Task: estimate the harmonic transition-state theory on RPBE//rev-vdW-DF2 result for the reaction H2* → 2 H* on Al/Ni-terminated NiAl(110) precovered with 7.5 Cl per nm² (A = 0.94 nm²).
Answer: log10 of the forward rate coefficient in s⁻¹ at 200 °C 12.8, log10 of the forward rate coefficient in s⁻¹ at 300 °C 12.9, log10 of the forward rate coefficient in s⁻¹ at 400 °C 12.9, log10 of the reverse rate coefficient in s⁻¹ per surface site at 300 °C, for unit coverages of the reacting species 7.5 and log10 of the reactive sticking probability at 300 °C, assuming no blocking by the layer -3.1

Q: What does r2SCAN+rVV10 give for (0001)-oriented wurtzite AlN between short-circuited (110)-oriented VN electrodes (8 cation planes thick, rock-salt VN strained to fit the film, abrupt single-domain model, at the interface that the polarization points away from) (remark: not checked against measurements; the electrode is strained by up to 7.3%; an electrode reconstructed)?
A: The distance between the film's outermost cation plane and the first electrode plane is 2.76 Å, the out-of-plane buckling of the electrode's atomic layer adjacent to the film is 1.26 Å, the areal Bader charge density of the nearer half of the electrode is 3.88 e/nm², the average net charge on the film's outermost nitrogen atoms from Bader analysis is -2.20 e and the maximum vertical offset Δz of the film's N from its outermost cations (positive toward the electrode) is 0.79 Å.

Q: What does ωB97M-V/SMD//B3LYP-D4 give for H$_3$PO$_4$-mediated Si–O bond cleavage of Si(OH)F$_2$-OH in water (explicit solvation by 3 further H2O, 1 mol dm⁻³ etchant, by an associative mechanism) (remark: this method missed its lab check)?
A: The electronic energy of the silicon–oxygen bond cleavage transition state (TS3) referenced to the infinitely separated reactants is -30.4 kJ/mol and the electronic energy of the product complex relative to the isolated reactants is -43.8 kJ/mol.

Q: What does HSE06 give for a dangling bond on an As atom bonded to two Ga and one Al, close to the interface of As-terminated GaAs(001) with Al$_2$O$_3$ (1.0 Å into the GaAs from interface 2, the lower As-terminated (001) face of GaAs against Al2O3, total charge +1, reaction: As-H + H on an anion → bare As + H2) (remark: one path at one site in one model; the bonds that change differ from those named; an end point may not be fully relaxed; more than one step, with one saddle converged; not checked against measurements)?
A: The E$_a$,rev is 2.12 eV.